Calculated properties

According to DD-r2SCAN, the Al_Si-P_Si complex in 4H-carborundum (most favourable atomic arrangement for each defect charge) (remark: not checked against measurements) has a minimum principal component of the elastic dipole tensor for q = 0 (positive = expansive) of 0.5 eV, a middle principal value of the elastic dipole tensor P_ij at q = 0 (positive = expands the crystal) of 1.1 eV and a largest principal value of the elastic dipole tensor in charge state 0 (positive for lattice expansion) of 2.2 eV.
At the DD-r2SCAN level, the Au_Si-Sb_Si complex in c-elemental silicon (most favourable atomic arrangement for each defect charge) shows a lowest principal value of the force dipole tensor at defect charge q = -1, Fermi level at the top of the valence band (positive when it dilates the crystal) of 4.0 eV, a middle eigenvalue of the elastic dipole tensor, charge state -1, E_F at the valence band maximum (positive for lattice expansion) of 11.0 eV and a maximum eigenvalue of the elastic dipole tensor P_ij for q = -1 and E_F = E_VBM (positive = expansive) of 12.5 eV.
At the r²SCAN level, the Hf_Si-O_i complex in low quartz (silicon(IV) oxide) (most favourable atomic arrangement for each defect charge) (remark: not checked against measurements) shows a minimum principal component of the elastic dipole tensor for q = 0 (positive = expansive) of 2.3 eV, a middle principal value of the elastic dipole tensor P_ij at q = 0 (positive = expands the crystal) of 8.4 eV and a largest principal value of the elastic dipole tensor in charge state 0 (positive for lattice expansion) of 10.2 eV.
According to DD-r2SCAN, the La_Al-Zr_Al complex in α-aluminum(III) oxide [R-3c, no. 167] (most favourable atomic arrangement for each defect charge) (remark: not checked against measurements) has a lowest principal value of the force dipole tensor at defect charge q = +1, Fermi level at the top of the valence band (positive when it dilates the crystal) of 40.8 eV, a middle eigenvalue of the elastic dipole tensor, charge state +1, E_F at the valence band maximum (positive for lattice expansion) of 54.6 eV and a maximum eigenvalue of the elastic dipole tensor P_ij for q = +1 and E_F = E_VBM (positive = expansive) of 54.6 eV.